First-principles data

Formula & Space group & Theory & Result \\
\hline
ZnTa2N4 & Pmn21 & r²SCAN & calculated E$_{gap}$ 1.7 eV \\
Ir3O5 & Pmmm & r²SCAN & magnetization M 0.0 μB/atom \\
ScPd$_{4}$Ga$_{3}$ & R3 & revTPSS & crystallographic density D$_{x}$ 9.32 g/cm^3; electronic DOS g(E$_{F}$) 0.22 per eV per atom \\
Ta$_{2}$Os$_{3}$IrAl$_{2}$ & Pn-3m & r²SCAN & crystallographic density D$_{x}$ 16.43 g/cm^3; energy above the lowest-energy combination of other phases 81 meV per atom; cohesive energy E$_{c}$ 7.46 eV/atom; electronic DOS g(E$_{F}$) 0.24 per eV per atom \\